DFT results

Crystal  Space group  System  Method  Remark  Result  experiment
Ca₅Co₃Si₄O₁₆  P-1  -  r2SCAN+U  -  calculated energy band gap 3.48 eV  -
Ba2Ir3O8  P-1  -  r2SCAN meta-GGA  -  formation energy -1.57 eV per atom  -
cyclododecasulfur (sulfur)  -  -  the RPA on formation and cohesion (on r2SCAN's orbitals)  -  RPA cohesive energy 2.71 eV per atom; E_f (RPA) 0.03 eV per atom  S (Fddd): cohesive energy 277 kJ/mol, or 2.87 eV per atom; S (β (monoclinic), P21/c): formation enthalpy 0.3 kJ/mol, or 0.0031 eV/atom
zincblende boron phosphide  F-43m  (111) surface plane  r2SCAN meta-GGA  may be polar  surface energy σ 2.73 J m⁻²  -
CuIn₃P₂Te₂  P-4m2  -  r2SCAN meta-GGA  -  formation energy -0.36 eV per atom  -
Mg3MoN4  Pmn21  -  the RPA on the volume (on r2SCAN's orbitals)  -  RPA equilibrium volume 12.82 Å3/atom  -
barium aluminate  P6₃22  -  diffusion Monte Carlo on cohesion (with LDA's fixed nodes)  -  DMC cohesive energy 6.25 eV per atom  -
α-CuV2O6  P-1  -  r2SCAN+rVV10  -  magnetic moment 0.00 μB per atom  -
NpCoPt  Imma  -  r2SCAN meta-GGA  -  density 15.61 g/cm3; decomposition energy (negative if stable) 178 meV atom⁻¹; atomization energy per atom 5.46 eV per atom; total DOS at the Fermi energy 0.96 per eV per atom  -
YScO2(O2)  Cm  -  AFQMC on cohesion (with the RPA's size correction)  -  E_coh (AFQMC) 6.349 eV per atom; proportion of the cohesion energy arising from correlation effects 34 %  -
LiPN₂  I-42d  -  derived from diffusion Monte Carlo on cohesion (with LDA's fixed nodes) and from the RPA on formation and cohesion (on r2SCAN's orbitals)  -  RPA underestimation of the cohesive energy 0.19 eV per atom  -
Sc₃VO₆  R-3  -  r2SCAN+U  the magnetic order is undecided  largest atomic magnetic moment 1.55 μ_B; μ_0M_s 0.20 T; ferromagnetic stabilization energy relative to the lowest competing magnetic order 0.0 meV per magnetic atom  -
CrVO4-type vanadium(III) phosphate  Cmcm  -  r2SCAN+U  -  formation energy -2.57 eV per atom  -
lithium indium oxide  I4₁/amd  -  r2SCAN meta-GGA  -  cell volume per atom 10.9 Å3/atom  -
LaCoSi₃  I4mm  -  r2SCAN meta-GGA  -  shear modulus 75 GPa; Young's modulus of elasticity 187 GPa  -
Tc₂FeSi  Fm-3m  -  r2SCAN meta-GGA  -  formation energy -0.33 eV per atom  -